Computed values

PBEsol run on ordered MnS0.5Se0.5 (No. 187), uniaxially strained by +1% along [1-100] finished: mean Fermi velocity ⟨v_F⟩ = 3.061 10⁵ m/s, maximum local spin moment = 3.670 μB, total energy per atom referenced to zero strain = 0.193 meV per atom, σ_uniaxial (tensile > 0) = 0.735 GPa